Calculated properties

Q: What does r2SCAN meta-GGA give for Fe2YH4 (I4_1/a, No. 88)?
A: The E_form is -0.22 eV per atom.

Task: estimate the r2SCANh result for Cs2Hf6O13 (C2/m).
Answer: E_form -3.50 eV per atom

Task: estimate the r2SCAN meta-GGA result for ZnCaSi2P4 (Pc, No. 7).
Answer: E_form -0.49 eV per atom

Q: What does HSEsol give for LiBi4Br5 (Cm)?
A: The E_form is -0.69 eV per atom.

Task: estimate the r2SCAN+rVV10 result for Rb5OI2Br (P4mm, No. 99).
Answer: E_form -1.58 eV per atom

Q: What does r2SCAN meta-GGA give for Cu3SrO4 (P4/mmm, No. 123)?
A: The E_form is -1.32 eV per atom.

Q: What does HSE06 hybrid DFT give for BeK2F4 (I-4, No. 82)?
A: The E_form is -3.09 eV per atom.

Q: What does HSE06 hybrid DFT give for WTaTlO6 (Ima2, No. 46)?
A: The E_form is -2.29 eV per atom.

Q: What does DFT (PBE) give for Li5Cu2O8 (Pm, No. 6)?
A: The E_form is -1.12 eV per atom.

Q: What does r2SCAN meta-GGA give for Bi4Pb2Ni (I4/mmm, No. 139)?
A: The E_form is 0.06 eV per atom.

Q: What does r2SCAN meta-GGA give for Ta2V3P (P63/mmc)?
A: The E_form is -0.50 eV per atom.

Task: estimate the r2SCAN+rVV10 result for vacancy-ordered double perovskite RuCs2Br6.
Answer: E_form -1.22 eV per atom

Q: What does r2SCAN meta-GGA give for RuCsCl6 (R-3m, No. 166)?
A: The E_form is -1.11 eV per atom.

Task: estimate the r2SCAN meta-GGA result for Cr3Cu2SbS8 (R-3m, No. 166).
Answer: E_form -0.77 eV per atom

Task: estimate the r2SCAN meta-GGA result for Li3SbO4 (P-1, No. 2).
Answer: E_form -1.98 eV per atom

Q: What does r2SCAN+rVV10 give for α-ZnC2O4·2H2O?
A: The E_form is -1.24 eV per atom.

Q: What does r2SCAN meta-GGA give for Ta3B8 (C2/m)?
A: The E_form is -0.62 eV per atom.

Q: What does DFT (PBE) give for TlNd2 (P6_3/mmc, No. 194)?
A: The E_form is -0.27 eV per atom.

Q: What does r2SCAN meta-GGA give for Ni2MnGe (Pmmn)?
A: The E_form is -0.29 eV per atom.

Q: What does r2SCAN+U give for Co2O5P (Pnnm, No. 58)?
A: The E_form is -1.79 eV per atom.

Task: estimate the r2SCAN meta-GGA result for IrEuSi (Pnma, No. 62).
Answer: E_form -0.83 eV per atom

Q: What does HSEsol give for Cs2MgHgF6 (P63/mmc)?
A: The E_form is -2.74 eV per atom.

Q: What does r2SCAN meta-GGA give for Ta3Hf2C3N2 (I4/mmm, No. 139)?
A: The E_form is -1.15 eV per atom.

Q: What does DFT (PBE) give for CeZrV2Ge2 (P21/m)?
A: The E_form is -0.55 eV per atom.